DFT results

At the r2SCAN+rVV10 level, tetrakis(dimethylamido)titanium adsorbed on amorphous Al2O3 with 7.2 OH per nm² (1.11 nm² cell) (remark: one patch of a glass that a learned potential made; the slab has a lower form) shows a minimum N(molecule)–Al(surface) distance of 1.98 angstrom, a minimum N(molecule)–H(surface) distance of 2.06 angstrom, a max. Δd/d_0 of the molecule's Ti-N bonds on adsorption of 14 % and a sum of the Bader net atomic charges over the adsorbed molecule of 0.04 e.